First-principles data

At the scalar-relativistic LDA level, an isolated neutral W–Bi atom pair (lowest potential curve found, separated-atom asymptote set to zero) (remark: not checked against measurements; lacks spin-orbit coupling, which matters here) shows an interatomic potential at 1.2 Å of 148.1 eV, an interatomic potential at 1.3 Å of 97.52 eV, an interatomic potential at 1.4 Å of 64.00 eV, an interatomic potential at 1.5 Å of 41.95 eV, an interatomic potential at 1.6 Å of 26.61 eV and an interatomic potential at 1.8 Å of 8.866 eV. At the PBEsol + Boltzmann transport with electron-phonon scattering level, hcp cadmium metal shows an electrical resistivity due to phonon scattering at 295 K, current along a of 7.15 μΩ·cm, a phonon-limited electrical resistivity along c at 295 K of 9.49 μΩ·cm, a phonon-limited ρ (295 K, from direction-averaged σ) of 7.79 μΩ·cm and a phonon-limited electron mean free path at 295 K, calculated as ρλ divided by the phonon-limited resistivity of 15.5 nm. At the rev-vdW-DF2 level, NH2 adsorbed on Mo(110) precovered with 2.7 N(CH3)2 per nm² (1.12 nm² cell) shows a total net Bader charge summed over the adsorbate atoms of -0.54 e, a change in surface work function after adsorption of -0.19 eV and a highest-frequency harmonic mode of the adsorbate of 3394 1/cm. According to optB88-vdW on rev-vdW-DF2 geometries, an ordered monolayer of the thiol C6H6S (R-SH → RS* + H*, R = phenyl, H* on a surface anion) on unfunctionalized Cu2O(111) (4.84 molecules/nm², 3 per cell) (remark: this kind of calculation missed its lab check; such changes were mostly too negative; a non-stoichiometric surface may be more stable; the molecules pull a cation off the surface, and may etch it) has a vacuum level shift ΔE_vac on coating, excluding band bending of -1.44 eV. At the transition-state theory on r2SCAN+rVV10 level, a single Co adatom on Ru(0001) covered by one pseudomorphic Ag layer (remark: not checked against measurements; the added element's arrangement is assumed; only a scale, as the barrier is under 3 kT) shows a hop frequency per pathway in the easiest direction at 25 °C of 3.3e+11 s⁻¹, a hop frequency per pathway in the easiest direction at 100 °C of 4.7e+11 s⁻¹, a hop frequency per pathway in the easiest direction at 250 °C of 7.1e+11 s⁻¹ and a hop frequency per pathway in the easiest direction at 400 °C of 8.9e+11 s⁻¹. At the r2SCAN+rVV10 level, the ligand transfer F* + SiCl4 → Cl* + SiFCl3, which hands Cl to the added Zr atom (originally bonded to 6 F) on β-ZrF4(100) with one added ZrF4 unit (1.54 nm² cell) shows a Bader charge of the reacting Zr at the TS of 2.82 e, a Bader charge of the reacting F at the TS of -0.84 e, a Bader charge of the reacting Si at the TS of 3.04 e and a Bader charge of the reacting Cl at the TS of -0.64 e. At the rev-vdW-DF2 level, the sublimation Cu4(C3F5O2)4(s) → Cu4(C3F5O2)4(g) (C3F5O2 has SMILES O=C([O-])C(F)(F)C(F)(F)F) (P-1 molecular crystal, primitive cell of 2 formula units, disorder represented by an ordered model) (remark: this method missed its lab check on differences between like compounds; probably too high, as the crystal has no thermal expansion or disorder; the crystal's bond lengths may be wrong, to judge by measurements; a very soft mode may overstate the entropy and pressure) shows an entropy change from crystal to vapour at 298 K and a pressure of 1 bar of 301 J/(mol K). At the rev-vdW-DF2 level, Pt in place of one Ir atom 4.4 Å below the Al/Ir-terminated IrAl(110) surface shows a vertical position of Pt above the clean surface's outermost atoms of -4.41 Å, a Pt displacement from the ideal lattice site of 0.02 Å, a closest platinum–aluminum contact distance of 2.63 Å, a closest platinum–iridium contact distance of 2.97 Å, an atoms-in-molecules (AIM) charge of platinum of -1.79 e and a maximum relaxation distance of any host atom of 0.05 Å. At the r2SCAN+rVV10 level, Si(110):H with one H on every top-layer Si atom, after uptake of 3.2 HF per nm² (1.25 nm² supercell) (remark: a rebuilt layer, which a real surface needn't reach; this method missed its lab check on level shifts) shows a vacuum-referenced VBM of the slab's upper half of -5.26 eV and an E_CBM − E_vac for the slab's top half of -3.94 eV. At the r2SCAN+rVV10 level, the removal of one surface atom as CuBr(g) on initially clean Cu(111) after adsorption of 18.2 Br atoms per nm² (0.66 nm² supercell) (remark: not checked against measurements; a rebuilt layer, which a real surface needn't reach; an upper bound) shows a lowest-energy removal cost among the sites examined, any ligands taken off the surface of 2.37 eV. At the ωB97M-V without VV10//ωB97X-D3(BJ) level, gaseous GaH(NMe3) (name: hydrido(trimethylamine)gallium) (remark: not checked against measurements) shows a static isotropic electronic polarizability α_iso of 14.0 Å³. At the RPBE level, Cl-doped Σ3 (111)[1-10] symmetric tilt grain boundary of fcc Rh (one impurity atom per 0.75 nm²) (remark: the same calculation in r2SCAN missed its lab check) shows a segregation energy at the preferred site with respect to the substitutional position in bulk Rh (negative = exothermic) of -0.10 eV. At the rev-vdW-DF2//PBE0-D3(BJ) level, the gas-phase reaction Al(N(CH3)2)I2 → AlHI2 + CH3NCH2 (remark: the same calculation in ωB97M-V missed its lab check on main-group barriers; the saddle lies below the separated products) shows an activation enthalpy at 298 K (one step) of 144.5 kJ/mol. At the ωB97M-V//ωB97X-D3(BJ) level, the gas-phase dissociation InH2(NHtBu) → InH(NHtBu) + H (remark: not checked against measurements) shows a D_0 of 3.09 eV. At the optB88-vdW//rev-vdW-DF2 level, O2/Ir(111) (methylcyclopentadienyl precoverage 1.9 nm⁻²) (supercell area of 1.61 nm²) (remark: the same calculation in rev-vdW-DF2 missed its lab check on clean surfaces) shows an adsorption energy, with more negative values meaning stronger binding of -1.80 eV. According to RPBE//rev-vdW-DF2, a layer of adsorbed CH on silicon-terminated NbSi2 (10-12) (supercell area of 1.53 nm²) (remark: not checked against measurements) has an average formation energy per adsorbate at a coverage of 0.7 nm⁻², relative to gas-phase CH4 and H2 of 1.12 eV, an average formation energy per adsorbate at a coverage of 2.0 nm⁻², relative to gas-phase CH4 and H2 of 1.16 eV, an average formation energy per adsorbate at a coverage of 3.9 nm⁻², relative to gas-phase CH4 and H2 of 1.35 eV and an average formation energy per adsorbate at a coverage of 5.9 nm⁻², relative to gas-phase CH4 and H2 of 1.47 eV. According to ωB97X-D3(BJ), the reactant complex of the gas-phase reaction CH3C(O)OH + Si(CH3)(OSiH3)3 → CH4 + Si(OSiH3)3(OC(O)(CH3)) (singlet; second reactant: a molecular model of a methyl; surface modeled: a low-k organosilicate) has a H–O distance (bond broken in the reaction) of 0.99 Å, a H–O Mayer BO (bond cleaved in the reaction) of 0.94, a Si–C distance (bond broken in the reaction) of 1.84 Å, a Si–C Mayer BO (bond cleaved in the reaction) of 1.23, a H-C internuclear distance for the bond formed in going from reactants to products of 3.86 Å and a H-C MBO (bond formed on reaction) of 0.00. According to r²SCAN, ferroelectric Pca21-phase Hf0.75Zr0.25O2 with uncompensated V_O (3.12% of O sites) (zero stress, single Hf24Zr8O62 SQS, single domain, axis 1 ∥ long axis, axis 3 ∥ P (fluorite reference)) (remark: not checked against measurements) has an elastic constant C44 of 93 GPa, an elastic constant C55 of 89 GPa and an elastic constant C66 of 131 GPa. At the transition-state theory with Eckart tunneling on ωB97M-V//ωB97X-D3(BJ) level, the gas-phase reaction Si(CH3)3(NHSi(CH3)3) + SiCl(OSiH3)3 → SiCl(CH3)3 + Si(CH3)3(NHSi(OSiH3)3) (second reactant: a molecular model of a chloride; surface modeled: silica) (remark: not checked against measurements; part of the path wasn't followed, so the barrier may be higher) shows a log10 rate constant (cm3 molecule-1 s-1, 100 °C, high-P limit) of -30.1, a log10 rate constant (cm3 molecule-1 s-1, 200 °C, high-P limit) of -27.7, a log10 rate constant (cm3 molecule-1 s-1, 300 °C, high-P limit) of -26.2 and a log10 rate constant (cm3 molecule-1 s-1, 400 °C, high-P limit) of -25.0. According to scalar-relativistic r2SCAN, an isolated neutral He–Ge atom pair (lowest electronic state found, unrestricted calculation) has an expectation value of the total spin-squared operator S² at r = 1.3 Å of 2.01, an expectation value of the total spin-squared operator S² at r = 1.4 Å of 2.01, an expectation value of the total spin-squared operator S² at r = 1.5 Å of 2.01, an expectation value of the total spin-squared operator S² at r = 1.6 Å of 2.01, an expectation value of the total spin-squared operator S² at r = 1.8 Å of 2.01 and an expectation value of the total spin-squared operator S² at r = 2 Å of 2.01. At the LC-ωPBE-D3(BJ)/SMD//B3LYP-D4 level, the aqueous cleavage of the Si-N bond of Si(NHSiH3)(OH)2-NHSiH3 (a cluster model of silicon nitride) by water (helped by H3PO4) (3 further explicit waters, etchant at 1 mol/L, associative path) (remark: this method missed its lab check; ωB97M-V's Si-N barriers are far below those from measured etch rates) shows a largest free energy barrier at 25 °C measured from the reactants or any preceding on- or off-pathway minimum of 58.3 kJ/mol and a decadic logarithm of the Eyring–Polanyi rate per bond in s⁻¹ at 25 °C with etchant at 1 mol dm⁻³ of 2.6. At the PBEsol (partly with r2SCAN force constants) + T-matrix and Boltzmann transport level, K on Ga's site in zinc-blende GaAs (F-43m) (charge -2, K relaxed off the site, no free-carrier scattering, 1e20 defects/cm³) (remark: the same calculation in r2SCAN missed its lab check on dopants that give free carriers; the defect's scattering is probably a little low; from a small supercell, whose images affect the defect strongly; rough, as an atom is too loosely held to be harmonic) shows a reduction in lattice thermal conductivity at 300 K of 65 % and a 300 K thermal resistivity rise due to defects of 51 m K/kW. At the scalar-relativistic r2SCAN level, an isolated neutral Sn–Hg atom pair (vs. E_cm, classical scattering on the repulsive part of V(r), lowest state found) (remark: not checked against measurements) shows an elastic momentum-transfer cross section Q_m at 100 eV of 5.85 Å², an elastic momentum-transfer cross section Q_m at 300 eV of 3.88 Å², an elastic momentum-transfer cross section Q_m at 1000 eV of 2.23 Å² and an elastic momentum-transfer cross section Q_m at 3000 eV of 1.25 Å². According to r2SCAN-D4//ωB97X-D3(BJ), the gas-phase dissociative ionization e⁻ + Cu(PH3) → Cu⁺ + PH3 + 2 e⁻ (remark: not checked against measurements) has a thermodynamic threshold energy at 0 K of 9.04 eV. According to ωB97X-D3(BJ), gaseous Al(AsH3)⁻ (triplet, anion of: (arsine)aluminium) has an internuclear separation R(Al–As) of 2.580 Å. At the PBE0-D3(BJ)//ωB97X-D3(BJ) level, the product complex for the gas-phase ligand-exchange reaction SnCl4 + AlH(CH3)2 → SnHCl3 + Al(CH3)2Cl (S = 0) (remark: not checked against measurements) shows an enthalpy minus the summed enthalpies of the isolated reactants, all at 298 K of -151.6 kJ/mol. At the harmonic transition-state theory on r2SCAN+rVV10//rev-vdW-DF2 level, the carbon-depositing step CCHNCC* → CCHNC* + C* on the (111) face of nickel (remark: the same calculation in rev-vdW-DF2 missed its lab check on barriers) shows a log10 of the forward rate constant in s⁻¹ at 200 °C of -1.5, a log10 of the forward rate constant in s⁻¹ at 300 °C of 1.0, a log10 of the forward rate constant in s⁻¹ at 400 °C of 2.7 and a log₁₀(k_−1/s⁻¹), reverse step, per site with θ = 1 for each reacting adsorbate, T = 300 °C of 5.0. According to CCSD(T)//ωB97X-D3(BJ), the gas-phase dissociative electron attachment e⁻ + TiH2Cl → TiHCl⁻ + H (remark: not checked against measurements; a ground state's spin is unsure) has a thermodynamic threshold energy at 0 K of 1.76 eV. According to r2SCAN on PBEsol geometries, substitutional Ti (Pt site) at the 1/2⟨110⟩ dislocation of 60° character in Pt (platinum) (#225) (slip vector 1/2⟨110⟩ on (111), line sense along ⟨110⟩, one defect per 8.3 Å of dislocation length) (remark: this method missed its lab check in other metals; only the best place tried, as it's hardly bound or is repelled) has a defect–dislocation interaction energy, with attraction counted as positive of -0.03 eV. At the PBEsol on r2SCAN geometries level, substitutional Co on the Ti site at a stacking fault on the (001) plane in TiSi2 (titanium disilicide) (#70) (displacement vector 1/4[110], lattice parameters b < a < c) (remark: not checked against measurements) shows a segregation energy at the site closest to the fault plane (negative = bound) of -0.120 eV and a minimum segregation energy among sites near the fault, negative if attractive of -0.147 eV. At the PBEsol ΔSCF on r2SCAN+rVV10 geometries level, an O atom (bonded to C; one of 4 alike) of intact adsorbed W(CO)6 on bare NiAl(110) (coverage 1.08 per nm²) (remark: its lab check passed, but had no case like this; at best metastable, as a reacted form is lower) shows an O 1s BE (vs. E_F, one-point calibration to experiment) of 532.66 eV. At the HSE06-D3(BJ)//r2SCAN+rVV10 with a ωB97M-V cluster correction level, the etch step (*O)2SiCl2 + HF(g) → (*O)SiCl2F + *OH (HF breaking the Si-O back bond; once the site has reacted with 1 HCl) on (101)-oriented α-cristobalite SiO2 with 4.9 single surface silanol groups per square nanometer (cell area 1.63 nm²) (remark: not checked against measurements) shows a reactant adsorption energy (negative if bound) of -0.60 eV and a product energy minus the sum of the isolated reactant energies of 0.01 eV.